| Compound | Case | Theory | Remark | Infrared intensity (per cell, summed over both in-plane directions) [km/mol] |
|---|---|---|---|---|
| (101) surface of α-cristobalite SiO2 with 4.9 Q³ silanols/nm² | band of the Si-O stretch of OH bonded to Hf and Si (mixed with the torsion of OH bonded to Si; 2 modes per cell) at the reacting site before the step Hf-O-H* + Zr(NMe2)4 → Hf-O-Zr(NMe2)3* + HNMe2 (earlier: HfCl4 binds at O-H and loses Cl as HCl, then H2O replaces the grafted group's Cl with OH, releasing HCl (three times)), 1.6 nm² surface cell | GGA-PBEsol | not checked against measurements; rough, from few k-points | 270 |